Simulation summary

diffusion Monte Carlo on cohesion (with LDA's fixed nodes) predicts that Cs4SiBr3 [P-42m, no. 111] has a DMC atomization energy per atom of 3.01 eV per atom. r2SCAN+rVV10, harmonic gives SiB2CS2 [R3m, no. 160] a minimum optical phonon frequency at q = 0 (r2SCAN, imaginary given as negative) of 30 1/cm, a frequency of the top phonon branch at Γ at the r2SCAN level, ignoring LO-TO splitting of 1079 1/cm, a lowest cell-doubling phonon frequency (r2SCAN, negative if imaginary) of 18 1/cm, a r²SCAN minimum phonon frequency (negative if imaginary, otherwise set to 0) of 0 1/cm, a maximum phonon energy ħω_max (r²SCAN) of 1094 1/cm and an avg. phonon freq. (DFT, r2SCAN) of 533 1/cm. r2SCAN+U+rVV10 gives Bi2CuCoO6 [C2/c, no. 15] a heat of formation of -1.09 eV per atom. DFT-r2SCAN gives Fe3Ge [Immm, no. 71] a G of 48 GPa and a Young's modulus of elasticity of 130 GPa.